According to LDA, Ti substituting for Ta in Li2TaNbO6 (space group R3) (1 in 4) (remark: doubtful) has a net spin moment of the cell of 0.999 μB.